Simulation summary

[PBEsol] Ti3OsIr (#12): E_f = -0.69 eV per atom
[r2SCAN] GaB (#12): magnetic moment = 0.00 μB per atom
[HSE06] CsCl-type RbCl: calculated smallest direct band-gap energy E_g,dir = 6.59 eV [expt.: RbCl (Fm-3m): band gap = 8.3 eV]
[r2SCAN+rVV10] HfFeAs2 (Pnma), no spin: ρ_calc = 9.76 g/cm3, energy of cohesion = 4.73 eV per atom, Fermi-level density of states = 0.651 per eV per atom
[r2SCAN+U] YNiCoO4 (#11): V/N = 12.2 Å³ per atom
[r2SCAN] Sr2ZnSiS5 (#4): E_f = -1.55 eV per atom
[r2SCAN] Pt2NiIn (#123): compression modulus = 199 GPa
[r2SCAN] HfN (01-18) surface (#166): surface energy γ = 1.99 J/m^2